[HSE06 hybrid DFT] lead rhodium telluride (PbRhTe) [P21/c]: computed energy band gap = 0.00 eV